Calculated properties

Task: estimate the DFT (r2SCAN) result for a Zn atom (bonded to 4 O at 1.88 to 2.08 Å) (the 2nd highest in coupling of 3 such) in amorphous 1:1:4 indium-gallium-zinc oxide (non-defective cell, melt-quench realization 2) (remark: such values missed their lab check; a learned potential made the glass).
Answer: C_Q(⁶⁷Zn) -20.7 MHz and η_Q 0.89

Task: estimate the r2SCAN + Boltzmann transport with electron-phonon scattering result for Na2CdPb [F-43m] (remark: this method missed its lab check on Hall coefficients for a constant mean free path).
Answer: ordinary Hall coefficient R_0 in the weak-field limit at 295 K (negative for electron-like carriers) -50.4 ×10⁻¹⁰ m³/C and Hall mobility limited by electron-phonon scattering at T = 295 K 230 cm2/V·s

Q: What does optB88-vdW//rev-vdW-DF2 give for CH3CH2CH2CH3* on TiSi2(131) (C54 phase, Si/Ti termination, cell with a < b < c) (remark: the same calculation in rev-vdW-DF2 missed its lab check)?
A: The adsorption energy, with more negative values meaning stronger binding is -0.82 eV and the reaction energy of formation from gaseous CH4 and gaseous H2 is 1.14 eV.

Q: What does r2SCAN with HSE06 band edges give for P replacing O (P_O) in B-tantalum pentoxide [No. 15] (site 8f (2 × Ta, mean bond length 1.92 Å)) (remark: a lower state may be missing; this method missed its lab check)?
A: The highest stable defect charge state is 7 e and the lowest stable charge state is -1 e.

Task: estimate the optB88-vdW//rev-vdW-DF2 result for the reaction MoH2(cyclo[C(CHCH3)CHCHCHCH])(EtCp)* → MoH2(EtCp)* + cyclo[C(CHCH3)CHCHCHCH]* on Mo(110) (remark: this method puts whole depositions too far uphill).
Answer: reaction energy with each species adsorbed separately -0.36 eV

Q: What does scalar-relativistic ωB97M-V give for an isolated neutral Cl–Kr atom pair (lowest state found, classical two-body scattering using the repulsive portion of V(R), COM collision energy) (remark: not checked against measurements)?
A: The diffusion cross-section Q⁽¹⁾ at E = 100 eV is 4.11 Å², the diffusion cross-section Q⁽¹⁾ at E = 300 eV is 2.40 Å², the diffusion cross-section Q⁽¹⁾ at E = 1000 eV is 1.14 Å² and the diffusion cross-section Q⁽¹⁾ at E = 3000 eV is 0.544 Å².

Q: What does r2SCAN+rVV10//rev-vdW-DF2 give for SiCl3N(C(CH3)(NCH3))(CH3)* → SiCl2N(C(CH3)(NCH3))(CH3)* + Cl* on the Ru/Si-terminated (110) surface of CsCl-type RuSi (remark: not checked against measurements; an adsorbed state has a lower form, perhaps behind a barrier; a lower, chelated state may have been missed)?
A: The reaction energy with each species adsorbed separately is -1.22 eV.

Task: estimate the LC-ωPBE-D3(BJ)/SMD//B3LYP-D4 result for the aqueous cleavage of the Si-H bond of SiH-H on an edge of a ten-atom cage cut from silicon and capped with H, as on a (100) face (a cluster model of silicon) by HF (3 further explicit waters, etchant at 1 mol/L, associative path) (remark: this method missed its lab check; the change with temperature is unreliable).
Answer: per-bond log10 TST rate (rate in s⁻¹) for 1 M etchant at T = 80 °C -1.3

Task: estimate the DFT-PBEsol result for an interlayer of nitrogen (11.5 atoms/nm²) sandwiched between two (111) surfaces of L1_2-ordered Al3Sc (written bottom/top, close-packed rows ∥, the two leads aligned with each other) (remark: the same calculation in r2SCAN missed its lab check; an idealized interface; the parted faces rebuild).
Answer: interface-stack work of separation, weakest plane 2.57 J/m2

Q: What does RPBE-D3(0) on r2SCAN+rVV10 geometries give for one Br atom on free-standing pristine monolayer h-BN (where it lands)?
A: The net magnetic moment is 1 μB.

Task: estimate the ωB97X-D3(BJ) result for gaseous SiF3(OMe)⁺ (doublet, cation of: trifluoro(methoxy)silane).
Answer: Si–F distance (center to ligand) 1.551 Å, Si–O separation 1.761 Å, smallest ∠(F–Si–F) 114 degrees, maximum F–Si–F valence angle 116 degrees, smallest fluorine–silicon–oxygen angle 102 degrees and largest F–Si–O bond angle 105 degrees

Q: What does ωB97M-V/SMD//B3LYP-D4 give for the first transition state in the aqueous cleavage of the Si-H bond of SiH(SiH3)2-H (a cluster model of silicon) by OH⁻ (2 further explicit waters, etchant at 1 mol/L, associative path; at this point: Si-O forms)?
A: The Si-H Wiberg bond order (bond to the leaving group) is 0.94, the charge of the central Si in Knizia's intrinsic atomic orbital scheme is 0.29 e, the IAO charge on the leaving H is -0.14 e and the Wiberg bond index (WBI) for the incipient Si–O bond is 0.17.

Q: What does HISS give for a single H2O inserted into amorphous In-Ga-Zn oxide (3:1:2 cation ratio) as an intact molecule or an OH pair (at a site beside a void where it rests at charge 0 as two hydroxyls, with O bonded to Ga at 1.86 Å, Zn at 2.02 Å, and O bonded to In at 2.11 Å, In at 2.33 Å) (remark: a learned potential made the glass; not checked against measurements, and a related check on crystals missed; one site in one model)?
A: The E(2 OH) − E(intact molecule) is -0.94 eV.

Q: What does DFT-PBEsol give for HfO2 (polar orthorhombic Pca2₁) doped with Bi on 12.5% of the cation sublattice and charge-balanced by vacancies on 3.12% of O sites (stress-free, one SQS (Hf28Bi4O62), homogeneous switching, polar layers become spacers and spacers become polar) (remark: the same calculation in r2SCAN+rVV10 missed its lab check; real films switch at far lower fields)?
A: The intrinsic coercive field from the maximum slope of the switching path, forward is 11.4 MV/cm and the intrinsic coercive field from max. dE/dP along the path, backward switching is 4.5 MV/cm.

Q: What does r2SCAN + SOC + Boltzmann transport with a constant relaxation time give for tetragonal Mo2B [I4/mcm] (r2SCAN structure) (remark: the same calculation in r2SCAN missed its lab check on Hall coefficients for a constant mean free path; the lattice has imaginary phonons at 295 K in one or more functionals)?
A: The low-field ordinary Hall constant at 295 K for a field applied along the a direction (positive if hole-like) is -2.13 ×10⁻¹⁰ m³/C, the low-field ordinary Hall coefficient R_H at 295 K for B ∥ c is -1.67 ×10⁻¹⁰ m³/C and the low-field ordinary Hall constant at 295 K, averaged over field directions (positive if hole-like) is -1.98 ×10⁻¹⁰ m³/C.

Task: estimate the DFT (r2SCAN) result for an H atom (of a hydroxyl; nearest O at 0.968 and 2.53 Å; its O has In at 2.12 Å (which has 6 O), In at 2.20 Å (5 O)) at an O vacancy holding two H (charge +2; as one H on metal and a hydroxyl; the missing O was bonded to 3 In; nearest metals In at 1.8 Å, In at 2.3 Å, In at 2.3 Å, In at 3.2 Å and In at 3.6 Å) in amorphous 10:1:1 indium-gallium-zinc oxide (remark: such values missed their lab check, which had only other elements; a learned potential made the glass).
Answer: C_Q(²H) 0.295 MHz and η_Q 0.05

Q: What does transition-state theory on r2SCAN+rVV10 give for the reaction Hf(MeCp)2Me(OMe) → C14H19HfO* + H* (by C-H scission; Hf(MeCp)2Me(OMe) = methoxo(methyl)bis(methylcyclopentadienyl)hafnium) at a full inhibitor layer of 3-hexyne (bound by hexyne → C6H9* + ½ H2; 3.4 per nm²) on clean W(110) (supercell area 1.48 nm², p_gas = 10 Pa) (remark: not checked against measurements; a product has no bond to the surface, and might desorb; assumes that the H is carried off; with estimated vibrations)?
A: The base-10 logarithm of the per-site net rate in s⁻¹ at 150 °C, assuming no competing reactions is -16.9, the base-10 logarithm of the per-site net rate in s⁻¹ at 250 °C, assuming no competing reactions is -14.5 and the base-10 logarithm of the per-site net rate in s⁻¹ at 350 °C, assuming no competing reactions is -12.9.

Task: estimate the detailed balance with unit sticking on r2SCAN+rVV10//rev-vdW-DF2 result for SiH4 on (110)-oriented tetragonal MoSi2 with a mixed Mo/Si terminating layer (remark: the same calculation in rev-vdW-DF2 missed its lab check on binding energies).
Answer: log10(k_des/s⁻¹) at 200 °C 0.6, log10(k_des/s⁻¹) at 300 °C 3.2 and log10(k_des/s⁻¹) at 400 °C 5.0

Q: What does CCSD(T)//ωB97X-D3(BJ) give for cleavage of the Rh(NH2)–NH2 bond in gas-phase Rh(NH2)2 (remark: not checked against measurements)?
A: The 0 K bond dissociation energy is 3.00 eV.

Q: What does r2SCAN+rVV10 give for the etch step (*O)SiF3 + H2O(g) → *OH + SiF3(OH)(g) (H2O breaking the last Si-O back bond; once the site has reacted with 2 HF) on α-cristobalite SiO2(101) with 4.9 ≡Si-OH per nm² (one OH per surface Si bearing it) (cell area 1.63 nm²)?
A: The atomic charge of the reacting Si atom at the transition state from Bader analysis is 3.38 e and the atomic charge of the reacting H atom at the transition state from Bader analysis is 0.66 e.

Q: What does PBEsol on HSE06 geometries give for interstitial Ta (Ta_i) in β-silicon nitride [No. 176] (charge 0, spin 1/2, about S6 symmetry, nucleus: Si with 4 N at 1.73 to 1.74 Å, 5.36 Å from the atom with the most spin, mean of 6 alike)?
A: The spin-up minus spin-down electron count in the atom's Voronoi cell is 0.000 electrons.

Task: estimate the hybrid DFT (HSE06) result for V_O+NH near the interface of amorphous HfO2 on amorphous InGaZn4O7 (d_int = 0.6 Å (in a-InGaZn4O7, from interface #1)) (remark: one site in one model; a nearby site is lower; a lower state of another sort isn't counted; includes a wider rearrangement of the stack; a lower structure may be missing; not checked against measurements).
Answer: energy needed to detach the bound NH as a free radical when the Fermi level lies at the conduction band minimum (CBM) of amorphous InGaZn4O7 4.34 eV

Q: What does PBE0-D3(BJ)/SMD//B3LYP-D4 give for the aqueous cleavage of the Si-O bond of Si(OH)3-OSi(OH)3 (a cluster model of SiO2) by water (helped by HF) (3 further explicit waters, etchant at 1 mol/L, associative path) (remark: this method missed its lab check; the change with temperature is unreliable)?
A: The per-bond log10 TST rate (rate in s⁻¹) for 1 M etchant at T = 80 °C is -1.4.

Task: estimate the r2SCAN with semicore states result for a Zn atom (bonded to 5 O at 2.05 to 2.31 Å) in amorphous In-Ga-Zn oxide (In:Ga:Zn = 1:1:2) (defect-free, quenched sample 5) (remark: such values missed their lab check; a learned potential made the glass).
Answer: C_Q(⁶⁷Zn) -16.0 MHz